Computed values

When LiBaInCl6 (space group P312) is calculated with DFT (PBEsol), the shear modulus (Hill average) is 9.82 GPa, the Young's modulus (Hill average) is 26.23 GPa, the elastic constant C11 is 41.70 GPa, the elastic constant C12 is 20.79 GPa and the elastic constant C13 is 20.28 GPa.
When Au4ZnGe (gold zinc germanide) (space group Fddd) is calculated with PET-OMat-S (machine-learned potential) (remark: doubtful: it relaxed to a cell whose proportions differ from the given one's by over 8%), the shear modulus (Hill average) is 17.94 GPa, the Young's modulus (Hill average) is 50.02 GPa, the Poisson's ratio (Hill average) is 0.394, the longitudinal speed of sound in a polycrystal is 2.758 km/s, the transverse speed of sound in a polycrystal is 1.152 km/s and the elastic Debye temperature is 145.5 K.
When Al3InN4 (aluminum indium nitride) (space group Pm-3m) is calculated with SevenNet-0 (machine-learned potential), the shear modulus (Hill average) is 97.34 GPa, the Young's modulus (Hill average) is 250.3 GPa, the energy of mixing from InN and AlN in the Fm-3m structure is 303.0 meV/atom, the Poisson's ratio (Hill average) is 0.285, the longitudinal speed of sound in a polycrystal is 7.848 km/s and the transverse speed of sound in a polycrystal is 4.301 km/s.
We ran MACE-MPA-0 (machine-learned potential) on TeSe2O6 (space group P21/c) and found that its shear modulus (Hill average) is 16.79 GPa, its Young's modulus (Hill average) is 43.63 GPa, its Poisson's ratio (Hill average) is 0.299, its longitudinal speed of sound in a polycrystal is 3.797 km/s, its transverse speed of sound in a polycrystal is 2.031 km/s and its elastic Debye temperature is 261.2 K.
When intermetallic Au5Zn2Ga2 (space group C2/m) is calculated with MACE-MPA-0 (machine-learned potential), the shear modulus (Hill average) is 14.30 GPa, the Young's modulus (Hill average) is 40.49 GPa, the Poisson's ratio (Hill average) is 0.416, the longitudinal speed of sound in a polycrystal is 2.805 km/s, the transverse speed of sound in a polycrystal is 1.064 km/s and the elastic Debye temperature is 136.3 K.
We ran PET-OMat-S (machine-learned potential) on Ga4Al2PSb2As3 (space group P1) and found that its shear modulus (Hill average) is 35.51 GPa, its Young's modulus (Hill average) is 88.01 GPa, its highest zone-centre vibration of the computed cell is 350.9 cm⁻¹, its energy of mixing from Ga4Al2PAs5 and Ga4Al2PSb5 in the R3 structure is 11.62 meV/atom, its Poisson's ratio (Hill average) is 0.239 and its Vickers hardness (empirical estimate) is 5.362 GPa.
We ran SevenNet-l3i5 (machine-learned potential) on SrSiS3 (space group Pm-3m) and found that its shear modulus (Hill average) is 36.61 GPa, its Young's modulus (Hill average) is 92.27 GPa, its elastic constant C11 is 121.4 GPa, its elastic constant C12 is 35.47 GPa, its elastic constant C44 is 32.88 GPa and its Poisson's ratio (Hill average) is 0.260.
When Mo4Se5Te3 (space group Cm) is calculated with rVV10, the shear modulus (Hill average) is 28.73 GPa, the Young's modulus (Hill average) is 71.10 GPa and the Poisson's ratio (Hill average) is 0.237.
When CaHfN2 (space group R-3m) is calculated with SevenNet-0 (machine-learned potential), the shear modulus (Hill average) is 93.38 GPa, the Young's modulus (Hill average) is 228.2 GPa, the elastic constant C11 is 281.4 GPa, the elastic constant C12 is 85.76 GPa, the elastic constant C13 is 57.50 GPa and the elastic constant C33 is 267.9 GPa.
We ran PET-OMat-S (machine-learned potential) on intermetallic Hf5Bi4 (space group I4/m) and found that its shear modulus (Hill average) is 24.27 GPa, its Young's modulus (Hill average) is 64.29 GPa, its elastic constant C11 is 79.22 GPa, its elastic constant C12 is 62.97 GPa, its elastic constant C13 is 46.21 GPa and its elastic constant C33 is 81.23 GPa.
When LaAl (space group Cmcm) is calculated with PET-OMAD-S (machine-learned potential), the shear modulus (Hill average) is 34.47 GPa, the Young's modulus (Hill average) is 85.20 GPa, the Poisson's ratio (Hill average) is 0.236, the longitudinal speed of sound in a polycrystal is 4.290 km/s, the transverse speed of sound in a polycrystal is 2.523 km/s and the elastic Debye temperature is 283.1 K.
When Ca5MgSe6 (space group P-62m) is calculated with PET-MAD-S 1.6 (machine-learned potential), the shear modulus (Hill average) is 12.98 GPa, the Young's modulus (Hill average) is 35.23 GPa, the highest zone-centre vibration of the computed cell is 241.7 cm⁻¹ and the Poisson's ratio (Hill average) is 0.357.
We ran PET-OMat-S (machine-learned potential) on Cd4Hg4TeS7 (space group P1) and found that its shear modulus (Hill average) is 15.40 GPa, its Young's modulus (Hill average) is 41.72 GPa, its highest zone-centre vibration of the computed cell is 265.8 cm⁻¹, its energy of mixing from CdHgS2 and CdHgTe2 in the I-42d structure is 13.12 meV/atom, its Poisson's ratio (Hill average) is 0.355 and its longitudinal speed of sound in a polycrystal is 3.373 km/s.
We ran SevenNet-l3i5 (machine-learned potential) on Cd2SnSiP4 (space group I-4) and found that its shear modulus (Hill average) is 23.78 GPa, its Young's modulus (Hill average) is 62.69 GPa, its elastic constant C11 is 80.01 GPa, its elastic constant C12 is 47.27 GPa, its elastic constant C13 is 46.74 GPa and its elastic constant C33 is 75.28 GPa.
When Ba2Sr2P2O (space group I4/mmm) is calculated with optB88-vdW, the shear modulus (Hill average) is 31.73 GPa, the Young's modulus (Hill average) is 78.82 GPa, the elastic constant C11 is 109.7 GPa, the elastic constant C12 is 25.11 GPa, the elastic constant C13 is 23.37 GPa and the elastic constant C33 is 96.22 GPa.
We ran vdW-DF on vacancy-ordered double perovskite rubidium hexachlorotitanate(IV) and found that its shear modulus (Hill average) is 6.95 GPa, its Young's modulus (Hill average) is 18.04 GPa, its elastic constant C11 is 20.76 GPa, its elastic constant C12 is 11.94 GPa, its elastic constant C44 is 9.43 GPa and its Poisson's ratio (Hill average) is 0.298.